Calculated properties

amorphous SiO2 with 4.1 OH per nm², loss peak (mostly the antisymmetric deformation of CH3 bonded to N; the higher in wavenumber of 2 such) in the infrared difference spectrum (after less before, reacting groups only, field normal to the surface, 20 cm-1 line width) of the step O-H* + O-Hf(C5H5)(NMe2)2* → (O)2Hf(C5H5)(NMe2)* + HNMe2 (earlier: HfCp(NMe2)3 binds at O-H and loses NMe2 as HNMe2), 1.5 nm² cell / r2SCAN+rVV10 (remark: not checked against measurements; one small patch, and a learned potential made the glass; the product may have lower forms) / decrease in IR intensity per cell (single-line equivalent, matched by peak height) 6.5 km/mol